Calculated properties

Compound; Theory; Remark; Result
pyrochlore La2Sn2O7(100)/tetragonal TlAlF4(001) interface; r2SCAN+rVV10; -; "ideal work of separation (W_sep) 0.92 J m⁻²; shortest interatomic distance across the interface 2.18 Å; interface dipole potential step ΔV 1.22 eV"
W(110) on a CoSi2(111) (fluorite type) substrate; r2SCAN+rVV10; this method failed its lab check; "separation work 4.58 J m⁻²; adhesion energy Wad (capped at twice the metal's surface energy) 4.58 J m⁻²; contact angle (CA) 80 deg"